Within r2SCAN, In3Al5 (P2/m) (remark: doubtful: the cells may differ in a second way, such as a distortion that only some of them made, so their differences needn't come from the stated change) is found to have an average distance from the In site to its 12 nearest neighbors of 3.092 Å. Within PBE, intermetallic AlInCu<sub>2</sub> (No. 10) is found to have an average distance from the In site to its 12 nearest neighbors of 2.861 Å.